DFT results

r²SCAN+rVV10 with independent particles and r²SCAN+rVV10's gap predicts that Rb2AgP (Cmcm, no. 63) has an electronic permittivity by independent particles of 6.70 and a spread of the onset of absorption between polarisations of 0.41 eV.

r²SCAN+rVV10 with independent particles and HSE06's gap gives I-copper(I) tetrathiomolybdate (I-42m, no. 121) an electronic permittivity by independent particles of 7.79, a spread of the onset of absorption between polarisations of 0.19 eV and an absorption coefficient at 589 nm of 0.00 per μm.

r²SCAN+rVV10 with independent particles and HSE06's gap gives SrTiCl6 (P-1, no. 2) an electronic permittivity by independent particles of 3.68, a Abbe number of 13.3, a spread of the onset of absorption between polarisations of 0.08 eV, a limiting solar efficiency of a film 500 nm thick of 1.0 % and an absorption coefficient at 589 nm of 0.00 per μm.

r²SCAN+rVV10 with independent particles and HSE06's gap gives Na4P2Se6 (Cmce, no. 64) an electronic permittivity by independent particles of 5.19, a Abbe number of 10.6, a spread of the onset of absorption between polarisations of 0.22 eV, a limiting solar efficiency of a film 500 nm thick of 3.4 % and an absorption coefficient at 589 nm of 0.00 per μm.